DFT results

Ag5Zn (R32) | r2SCAN meta-GGA | mean imaginary part of the interband dielectric function from 800 to 2500 nm: 22
Mn4GaSiC2 (P-6m2) | r2SCAN meta-GGA | maximum integrated spin magnetization within an atomic sphere: 2.22 Bohr magnetons | mean spin-splitting energy over the uppermost 1 eV of the occupied bands: 0.025 eV | mean spin splitting ⟨ΔEs⟩ of the empty bands (lowest 1 eV): 0.020 eV | maximum spin polarisation of the current: 0.0 %
Li4Ni2OF7 (Cm) | r²SCAN+U | net magnetization: 0.0 Bohr magnetons per atom
CrPo2 (Pnnm) | r²SCAN+rVV10 | worst-axis ρ0λ: 33.4 ×10⁻¹⁶ Ω m²
Pb5Bi2Te8 (P-3m1) | r²SCAN+rVV10 | Bader volume averaged over Pb sites: 27.4 Å^3 | Bader volume averaged over Bi sites: 28.0 Å^3 | Bader volume averaged over Te sites: 40.4 Å^3
Cs3BaGe2Cl9 (P-3m1) | r²SCAN+rVV10 | electric field gradient Vzz at Ba: -4.25 ×10²¹ V/m² | asymmetry parameter η of the Ba EFG tensor: 0.00 | magnitude of CQ(Ba): 24.3 MHz | highest nuclear quadrupole resonance frequency of barium: 12.1 MHz | electric field gradient Vzz at Ge: -0.185 ×10²¹ V/m² | asymmetry parameter η of the Ge EFG tensor: 0.00
C18H18S4 (P2_1/c) | r²SCAN+rVV10 | average net Bader charge per C atom: -0.09 e | average net Bader charge per H atom: 0.05 e | average net Bader charge per S atom: 0.15 e
MnRhPdZn (F-43m) | r2SCAN meta-GGA (remark: metallic, and in good metals electrons carry most of the heat) | Pugh's ratio B/G: 2.51 | longitudinal sound velocity: 5.13 km/s | S-wave velocity VS: 2.61 km/s | mean sound velocity vm: 2.93 km/s | Debye temperature TD: 362 K | minimum lattice contribution to the thermal conductivity: 0.99 W m⁻¹ K⁻¹
MgCrPd6 (P4/mmm) | r2SCAN meta-GGA | average net Bader charge per Mg atom: 1.61 e | average net Bader charge per Cr atom: 1.04 e | average net Bader charge per Pd atom: -0.44 e
Rh4Al (I4/m) | r2SCAN meta-GGA | distance between the nearest rhodium and aluminum atoms: 2.66 Å
Sr6YCr(BO3)6 (R-3) | r²SCAN+U | electron band mass: 10.00 m_e
C11H16Cl2N2OPdS (P-1) | r²SCAN+rVV10 | Bader volume averaged over Cl sites: 31.4 Å^3
KNaCoO3 (C2/c) | r²SCAN+U | electron effective mass at 2° from the c axis: 1.2 m_e | electron eff. mass (2° off the (100) normal): 2.4 m_e
RhIn5 (I4/mcm) | r2SCAN meta-GGA | worst-axis ρ0λ: 24.9 ×10⁻¹⁶ Ω m²
LiSbTe3O12 (P2) | r2SCAN meta-GGA | mean atomic volume: 12 Å3/atom
Li3Ca2YbPb3 (P-6m2) | r2SCAN meta-GGA | worst-axis ρ0λ: 111 ×10⁻¹⁶ Ω m²
Sc3MnPt4 (P4/mmm) | r2SCAN meta-GGA | magnitude of ms(Mn) with SOC: 4.18 Bohr magnetons
Mo2Si4O7(PO4)4 (P-1) | r²SCAN+U | elastic constant C45: -2.6 GPa | elastic constant C46: -3.4 GPa | elastic constant C56: -6.4 GPa
LaSbO (I4/mmm) | r2SCAN meta-GGA | Bader volume averaged over La sites: 21.2 Å^3 | Bader volume averaged over Sb sites: 34.9 Å^3 | Bader volume averaged over O sites: 16.4 Å^3
Ba2Al3O6F (P-1) | r2SCAN meta-GGA | DOS effective mass md* of the conduction band: 0.46 m_e | Nc at 300 K: 7.9e+18 per cm³ | energy separation to the next conduction band: 0.62 eV | effective mass of a hole (m*h): 8.2 m_e | m*_DOS,h: 7.1 m_e | effective density of states at the valence band edge at 300 K: 4.7e+20 per cm³
NiIn3 (Cmcm) | r2SCAN meta-GGA | unscreened Drude plasma energy: 5.69 eV | minimum principal-axis bare plasma energy ħω_p,min: 5.24 eV | energy of the lowest plasmon mode: 12.20 eV | Q_LSP (−ε′/ε″) at 633 nm: 0.42 | solar-weighted absorptance of an optically thick sample: 29 % | daylight transmittance of a 10 nm film: 14 %
MgHg2CdSe4 (I-42m) | r²SCAN+SOC | electronic band gap at the r2SCAN+SOC level: 0.59 eV
K2CeI2Cl4 (C2/m) | r²SCAN+rVV10 shifted to the HSE06 gap | nb(589 nm): 1.94 | principal refractive index at 589 nm (axis inclined 15° to c): 1.96 | index of refraction at 50° to the a-axis for a wavelength of 589 nm: 2.27
V2MnB2 (Immm) | r2SCAN meta-GGA | formation enthalpy: -0.6 eV/atom
Eu2(C4O4)2(C2O4)·4H2O (P2_1/c) | r²SCAN+rVV10 | elastic constant C44: 22.1 GPa | elastic constant C55: 23.0 GPa | elastic constant C66: 18.8 GPa | elastic constant C15: -8.8 GPa | elastic constant C25: -10.1 GPa | elastic constant C35: 8.8 GPa
La2Au3Zn4Sn (P-4m2) | r2SCAN meta-GGA | R at λ = 450 nm: 51 % | R at λ = 550 nm: 58 % | R at λ = 633 nm: 60 % | R at λ = 650 nm: 62 %
cubic inverse Heusler Mn2RhGa | r2SCAN meta-GGA | unscreened Drude plasma energy: 5.05 eV | energy of the lowest plasmon mode: 14.93 eV | solar-weighted absorptance of an optically thick sample: 47 % | daylight transmittance of a 10 nm film: 30 % | mean imaginary part of the interband dielectric function from 800 to 2500 nm: 19
CaPd2In (P6_3/mmc) | r2SCAN meta-GGA | Bader volume averaged over Ca sites: 13.6 Å^3 | Bader volume averaged over Pd sites: 23.6 Å^3 | Bader volume averaged over In sites: 22.0 Å^3
Ca3Pd6Sn5 (Pmmn) | r2SCAN meta-GGA | Bader volume averaged over Ca sites: 13.9 Å^3 | Bader volume averaged over Pd sites: 22.5 Å^3 | Bader volume averaged over Sn sites: 23.3 Å^3
Cs3AgCa2Cl9 (P-3m1) | r²SCAN+rVV10 | distance between the nearest silver and chlorine atoms: 2.58 Å | distance between the nearest calcium and chlorine atoms: 2.67 Å | distance between the nearest cesium and chlorine atoms: 3.70 Å
RbK2Mg2Cl7 (I4/mmm) | r²SCAN+rVV10 | electron band mass: 0.45 m_e
NdMgSn (I4/mmm) | r2SCAN meta-GGA | absorption cross section per particle volume (C_abs/V) for a small sphere immersed in water, 400 to 700 nm: 14 μm²/μm³ | absorption cross section per particle volume (C_abs/V) for a small sphere immersed in water, 700 to 1350 nm: 6.9 μm²/μm³